rev-vdW-DF2 gives a vacancy–adatom pair (V_Mo with an adjacent H adatom) in isolated single-layer 2H-MoSe2 (remark: such values missed their lab check) a (−/2−) double acceptor level above the valence band of 1.71 eV, a (−/2−) double acceptor level below the conduction band of -0.22 eV and a vacuum-aligned ε(-1/-2) of -3.82 eV.

CCSD(T)//PBE0-D3(BJ) predicts that the gas-phase reaction Sb(SiH3)3 → Sb(SiH3)2 + SiH3 has a bond dissociation enthalpy (BDE) at 298 K of 249.5 kJ/mol.

rev-vdW-DF2//PBE0-D3(BJ) gives the gas-phase reaction CH3CHCO → CH2CHCO + H (remark: not checked against measurements) a heat of reaction, ΔH, at 298 K of 364.9 kJ/mol.

RPBE//r²SCAN+rVV10 gives the etch step (*Si)3Si• + CCl4(g) → (*Si)3SiCl + CCl3(g) (the dangling bond taking Cl from CCl4) on (111) surface of silicon with one F atop every top-layer Si atom (A = 1.15 nm² per surface cell) (remark: not checked against measurements) an initial-state adsorption energy E_ads (negative values indicate binding) of 0.29 eV, a ΔE (separated reactants → separated products) of -1.18 eV, a ΔE_rxn (separated reactants → adsorbed products, before desorption) of -1.02 eV and a desorption energy of the gaseous reaction product of -0.15 eV.

rev-vdW-DF2 on r²SCAN+rVV10 geometries predicts that the reaction Si-C + H2O → Si-OH + H-C of one molecule with one Si-C bond in hydrogenated amorphous silicon carbonitride (SiCN:H) with 21% H (modelled as Si46N32C26H28) (at one 2.08 Å bond picked as typical, with the attacked Si bonded to 1 H, 1 N and 2 C, and the leaving C to 1 H and 3 Si at angles of 93°, 120° and 138° to the bond) (remark: the same calculation in r2SCAN+rVV10 missed its lab check on reaction energies; the glass is a bond-switching model; other bonds change too; this glass's gap and easiest reactions may be those of defects) has an energy of reaction from the separated gas molecule and glass, negative when energetically favored of -0.74 eV.

RPBE//r²SCAN+rVV10 gives the reaction AlCl* + 2 F* → AlF2Cl(g) at the added Al atom (originally bonded to 5 F) on α-AlF3(01-12) with one added AlF3 unit (1.92 nm² cell) (remark: not checked against measurements) an energy to desorb the etch product of 1.71 eV.

a collision-limit estimate on CCSD(T)//PBE0-D3(BJ) with Lindemann falloff predicts that the gas-phase reaction cyclo[C(CH2CH3)(SiH3)CHCHCHCH] → EtCp + SiH3 (remark: not checked against measurements) has a lg(k_upper / s⁻¹) at 300 °C, 100 Pa of N2 of -6.5.

RPBE + transition-state theory with a kT/h prefactor gives a near-interface Si dangling bond with two O and one Si back-bonds at SiO2 on Si(110) (1.4 Å into the amorphous SiO2 from interface 1, total charge 0, reaction: Si-H + H2O → Si-OH + H2) (remark: one path at one site in one model; not checked against measurements) a log₁₀ of the forward reaction rate (s⁻¹) including zero-point energy at 125 °C of -6.1 and a log₁₀ of the forward reaction rate (s⁻¹) including zero-point energy at 400 °C of 1.9.